Calculated properties

B3LYP-D4/C-PCM run on the first transition state in the aqueous oxidation of the Si-As bond of Si(OH)3-AsH2 (a cluster model of arsenic-doped silicon) by H2O2, 3 further explicit waters, etchant at 1 mol/L, multistep oxidation; at this point: Si-O forms and H transfer finished: length of the Si–As bond to the leaving group = 2.404 Å, magnitude of the unstable-mode frequency = 527 cm^-1, bond-forming Si–O distance = 1.973 Å, ∠(forming bond, bond to LG) = 82 deg
B3LYP-D4/C-PCM run on first transition state in the aqueous cleavage of the Si-As bond of SiH2(OH)-AsH2 (a cluster model of arsenic-doped silicon) by water, 3 further explicit waters, in pure water, direct path with no adduct; at this point: Si-O forms, Si-As breaks and H transfer finished: length of the Si–As bond to the leaving group = 3.259 Å, magnitude of the unstable-mode frequency = 76 cm^-1, bond-forming Si–O distance = 1.700 Å, ∠(forming bond, bond to LG) = 178 deg
B3LYP-D4/C-PCM run on third transition state in the aqueous oxidation of the Si-As bond of SiH2(OH)-AsH2 (a cluster model of arsenic-doped silicon) by peracetic acid, 3 further explicit waters, etchant at 1 mol/L, multistep oxidation; at this point: Si-As breaks finished: length of the Si–As bond to the leaving group = 2.677 Å, magnitude of the unstable-mode frequency = 125 cm^-1